DFT results

| compound | system | functional | remark | result |
|---|---|---|---|---|
| free-standing (-111) slab of monoclinic (P21/c) HfO2 with 5 cation layers | with 5 H2O taken up on each face per 44 Å² cell | r2SCAN+rVV10 | not checked against measurements | avg. bond length (cation layer no. 1 from the surface, top/bottom avg.) 2.134 Å; avg. bond length (cation layer no. 2 from the surface, top/bottom avg.) 2.125 Å; avg. bond length (cation layer no. 3 from the surface, top/bottom avg.) 2.125 Å |
| substrate-free ZrO2 film 5 cation layers thick, cut parallel to the (111) plane of the non-polar Pbcn crystal | indexed on a 5.0 × 5.6 × 5.2 Å cell, in-plane lattice relaxed, with areas as cut, bare | r2SCAN+rVV10 | not checked against measurements; the Pbcn crystal isn't quite a minimum; the film left that phase as it relaxed, and what it became depends on the search | avg. bond length (cation layer no. 1 from the surface, top/bottom avg.) 2.146 Å; avg. bond length (cation layer no. 2 from the surface, top/bottom avg.) 2.133 Å; avg. bond length (cation layer no. 3 from the surface, top/bottom avg.) 2.133 Å |
| a free-standing (110) film of 8 cation layers cut from monoclinic (P21/c) Hf0.5Zr0.5O2 | Hf and Zr in alternate planes, with 3 × (O replaced by 2 F) on each face per 38 Å² cell | r2SCAN+rVV10 | not checked against measurements | average bond length d_avg in cation layer 1 counted from the side where the vacuum level is higher 2.054 Å; average bond length d_avg in cation layer 2 counted from the side where the vacuum level is higher 2.136 Å; average bond length d_avg in cation layer 3 counted from the side where the vacuum level is higher 2.130 Å; average bond length d_avg in cation layer 4 counted from the side where the vacuum level is higher 2.133 Å; average bond length d_avg in cation layer 5 counted from the side where the vacuum level is higher 2.135 Å; average bond length d_avg in cation layer 6 counted from the side where the vacuum level is higher 2.129 Å |